We ran LAK + Landauer transport on interstitial O at the asymmetric 33.6° grain boundary (-2 -13 5)/(-3 -3 2) (Σ33) in bcc Mo (site ranked 8 of 90 from the most stable by a learned potential, 0.72 solute atoms per nm²) (remark: the same calculation in r2SCAN missed its lab check on pure metals' clean boundaries) and found that its solute-induced increase in specific grain boundary resistance is 0.049 fΩ m², its area-normalized resistance is 0.936 fΩ m², its mean electron reflection probability for incidence from the (-2 -13 5) grain is 52.6 %, its mean electron reflection probability for incidence from the (-3 -3 2) grain is 52.1 % and its G/A (Landauer) is 0.5591 ×10¹⁵ S/m².